Computed values

formula  system  theory  remark  segregation energy from its most stable form, off the lattice sites beside an empty Cu site, in bulk CuAl2 (negative if bound) [eV]
θ-CuAl₂(001) (Al-terminated)/WC-type TaN(0001) (N-terminated) CSL interface with Cl in place of Cu  solute in place of Cu, 3.3 Å away from the interface plane, areal density one solute per 1.08 nm², 3:15 cell matching, rotation angle 15°, TaN in-plane strains of 0.1% and -3.7%  r2SCAN meta-GGA  not checked against measurements; an idealized interface, with no sites tried inside the TaN  -0.80